{"formula": "(11-20)-oriented GaIn2AsSb2 surface", "sg": "#156", "case": "film thickness 4.5 Å", "xc": "PBE", "surface energy [J/m2]": 0.31}
{"formula": "(101)-oriented tetragonal TlSe surface", "sg": "#140", "case": "film thickness 8.1 Å", "xc": "PBE", "surface energy [J/m2]": 0.27}
{"formula": "(010)-oriented WTaGe2Si2 surface", "sg": "#38", "case": "film thickness 7.0 Å", "xc": "LDA", "remark": "doubtful: it includes the strain energy of another functional's geometry", "surface energy [J/m2]": 2.30}
{"formula": "(010)-oriented Zn2SiO4 surface", "sg": "#55", "case": "film thickness 14.1 Å", "xc": "SevenNet-0 (machine-learned potential)", "surface energy [J/m2]": 0.82}
{"formula": "anatase (TiO2)", "case": "(110) surface, film thickness 4.0 Å", "xc": "LDA+U", "remark": "doubtful: it includes the strain energy of another functional's geometry", "surface energy [J/m2]": 2.02, "experiment": "TiO2 (anatase, I41/amd): mean surface energy = 0.74 J/m² (anhydrous surface)"}
{"formula": "(11-20)-oriented α-AlNaO2 surface", "case": "film thickness 7.2 Å", "xc": "r²SCAN", "surface energy [J/m2]": 1.68}
{"formula": "(110)-oriented LaSO surface", "sg": "#64", "case": "film thickness 10.9 Å", "xc": "PBE", "surface energy [J/m2]": 0.82}
{"formula": "CoFe", "sg": "Cmmm", "case": "(100) surface, 5.6 Å film", "xc": "EAM (force field)", "surface energy [J/m2]": 2.00}
{"formula": "(010)-oriented SnPb2Hg surface", "sg": "#8", "case": "film thickness 6.8 Å", "xc": "PET-OMAD-S (machine-learned potential)", "remark": "doubtful", "surface energy [J/m2]": 0.31}
{"formula": "(001)-oriented B1 PbTe surface", "case": "film thickness 16.1 Å", "xc": "PBEsol", "surface energy [J/m2]": 0.24}
{"formula": "β-Sn", "sg": "I41/amd", "case": "(100) surface, 11.9 Å film", "xc": "SevenNet-l3i5 (machine-learned potential)", "surface energy [J/m2]": 0.29, "experiment": "Sn (I41/amd): mean surface energy = 0.685 J/m² (at the melting point)"}
{"formula": "(110)-oriented cubic SrF2 surface", "case": "film thickness 8.0 Å", "xc": "LDA", "surface energy [J/m2]": 0.70, "experiment": "SrF2 (fluorite, Fm-3m): surface energy = 0.356 J/m² (controlled cleavage)"}
{"formula": "AgAl", "sg": "I41/amd", "case": "(001) surface, 6.3 Å film", "xc": "PBE", "surface energy [J/m2]": 0.92}
{"formula": "(110)-oriented cubic Li2S surface", "case": "film thickness 8.1 Å", "xc": "PET-MAD-S 1.6 (machine-learned potential)", "surface energy [J/m2]": 0.60}
{"formula": "Ru2GaP", "sg": "P21", "case": "(001) surface, 9.7 Å film", "xc": "PET-OMAD-S (machine-learned potential)", "surface energy [J/m2]": 1.98}
{"formula": "(100)-oriented AlMn2As surface", "sg": "#4", "case": "film thickness 9.4 Å", "xc": "PBE", "surface energy [J/m2]": 1.35}
{"formula": "(100)-oriented Al5Ga surface", "sg": "#12", "case": "film thickness 12.0 Å", "xc": "PBE+rVV10L", "remark": "doubtful: it includes the strain energy of another functional's geometry", "surface energy [J/m2]": 1.07}
{"formula": "(0001)-oriented ilmenite-type SnMgO3 surface", "case": "film thickness 14.1 Å", "xc": "revPBE+D3(BJ)", "remark": "doubtful: it includes the strain energy of another functional's geometry", "surface energy [J/m2]": 1.58}
{"formula": "(111)-oriented Cd3Ca surface", "sg": "#221", "case": "film thickness 13.2 Å", "xc": "r²SCAN", "remark": "doubtful: it includes the strain energy of another functional's geometry", "surface energy [J/m2]": 0.52}
{"formula": "(0001)-oriented rh-In2O3 surface", "case": "film thickness 19.3 Å", "xc": "PBE", "remark": "doubtful: it includes the strain energy of another functional's geometry", "surface energy [J/m2]": 1.11}
{"formula": "AlBN2", "sg": "Cm", "case": "(010) surface, 4.0 Å film", "xc": "PBE", "surface energy [J/m2]": 2.51}
{"formula": "(010)-oriented ordered PtGe0.5Si0.5 surface", "sg": "#11", "case": "film thickness 5.5 Å", "xc": "SevenNet-0 (machine-learned potential)", "surface energy [J/m2]": 0.87}
{"formula": "(010)-oriented InRbBr4 surface", "sg": "#14", "case": "film thickness 7.2 Å", "xc": "r²SCAN", "remark": "doubtful: it includes the strain energy of another functional's geometry", "surface energy [J/m2]": 0.03}
{"formula": "(001)-oriented MnP-type IrSi surface", "sg": "#62", "case": "film thickness 6.3 Å", "xc": "r²SCAN", "remark": "doubtful: it includes the strain energy of another functional's geometry", "surface energy [J/m2]": 2.33}
{"formula": "(110)-oriented ordered Na0.5Li0.5Cl surface", "sg": "#123", "case": "film thickness 13.4 Å", "xc": "revPBE", "remark": "doubtful: it includes the strain energy of another functional's geometry", "surface energy [J/m2]": 0.00}
{"formula": "(010)-oriented ordered NiGe0.5Si0.5 surface", "sg": "#11", "case": "film thickness 6.8 Å", "xc": "PBEsol", "remark": "doubtful: it includes the strain energy of another functional's geometry", "surface energy [J/m2]": 1.85}
{"formula": "(100)-oriented Ta2BaO6 surface", "sg": "#55", "case": "film thickness 9.1 Å", "xc": "PBE", "remark": "doubtful: it includes the strain energy of another functional's geometry", "surface energy [J/m2]": 0.74}
{"formula": "(11-20)-oriented ordered AlP0.5As0.5 surface", "sg": "#160", "case": "film thickness 6.0 Å", "xc": "PBE", "surface energy [J/m2]": 0.84}
{"formula": "(111)-oriented bcc Fe surface", "sg": "#229", "case": "film thickness 4.1 Å", "xc": "MEAM (force field)", "surface energy [J/m2]": 2.63, "experiment": "Fe (δ, Im-3m): mean surface energy = 2.22 J/m² (high temperature, printed temperature unit doubtful)"}
{"formula": "Li2TaNbO6", "sg": "Amm2", "case": "(010) surface, 10.0 Å film", "xc": "PBE", "surface energy [J/m2]": 0.18}
{"formula": "NbVN2", "sg": "P3m1", "case": "(11-20) surface, 9.2 Å film", "xc": "MACE-MPA-0 (machine-learned potential)", "surface energy [J/m2]": 1.16}
{"formula": "(001)-oriented C54-TiSi2 surface", "case": "film thickness 10.7 Å", "xc": "BLYP", "remark": "doubtful: it includes the strain energy of another functional's geometry", "surface energy [J/m2]": 1.32}